MgRh2PtB (P4/mmm), neutral Rh_Mg defect, 30 atoms per supercell | HSE06 hybrid DFT | density of states within about 0.4 eV of the Fermi energy 0.472 states/eV per atom
Cs2MoCl4Br2 (I4/mmm), Ba_Cs defect, site fraction 1/8 | r²SCAN+D3(BJ)-ATM | theoretical widest DOS gap near the Fermi level EF 1.039 eV | theoretical gap between the highest occupied and lowest unoccupied levels 0.000 eV
stishovite (silica), (100)-oriented surface, d_slab = 6.3 Å | r2SCAN meta-GGA | ionisation energy 9.1 eV; vs expt.: SiO2 (amorphous): ionisation energy = 9.4 eV
Hf3Se (Cmcm), (010)-oriented surface, d_slab = 10.2 Å | AM05 | work function 3.3 eV
Fe5Pt4Pd (P4/mmm), (110)-oriented surface, d_slab = 7.6 Å | HSE06 hybrid DFT | density of states within about 0.2 eV of the Fermi energy 0.370 states/eV per atom | electron spin polarization in an energy window around EF -39.36 % | largest on-site spin moment 3.656 μ_B
perovskite YTiO3, S_O defect (4-fold site), site fraction 1/24 | r2SCAN meta-GGA | total spin magnetic moment of the cell 8 μ_B | largest on-site spin moment 0.724 μ_B
HfRuFeGa (F-43m), neutral Hf_Ru defect, 32-site supercell, all Δμ = 0 relative to the elemental phases | r2SCAN meta-GGA (remark: doubtful) | defect formation energy 1.4 eV
TaRuFeAl (F-43m) | PET-OMat-S+D3(BJ) (machine-learned potential) | volume 14 Å^3/atom
Ni2H (P-3m1), neutral C_i defect, 27-site supercell, μ_Ni at the Ni-rich limit | r2SCAN meta-GGA | defect formation energy 0.3 eV
BaSrLaO3 (C2/c) | HSE06 hybrid DFT | theoretical band gap 0.0 eV
ScAgTe2 (R3m), neutral Ag_Te defect (4-fold site), 28-site supercell, all Δμ = 0 relative to the elemental phases | GGA-PBEsol | defect formation energy 3.0 eV
Sc2ZrGa9 (P4/mmm), neutral C_i defect, 48 atoms per supercell | HSE06 hybrid DFT | density of states within about 0.4 eV of the Fermi energy 0.303 states/eV per atom
ordered Ta0.25Nb0.75Al3 (P2/m), Ga_Al defect (site 1 of 6), site fraction 1/24 | HSEsol | density of states within about 0.4 eV of the Fermi energy 0.118 states/eV per atom
UCuPO (P4/nmm), (100) surface, 3.7 Å film | PBEsol+SOC | work function 4.0 eV
ordered Al2Sn0.5Si0.5Te (I-4) | GGA-PBEsol | hole effective mass (harmonic mean over directions) 0.210 m0 | G_VRH 25.90 GPa | E_VRH 66.38 GPa | highest Γ-point phonon frequency of the simulation cell 425.1 cm⁻¹ | ΔE_mix vs. I-42d Al2SiTe and I-42d Al2SnTe 6.965 meV/atom | polycrystalline Poisson's ratio ν (Hill average) 0.281
NiV2F12 (P-1), neutral Ni_V defect, 45-site supercell, all Δμ = 0 relative to the elemental phases | r²SCAN+rVV10 (remark: doubtful) | defect formation energy 9.2 eV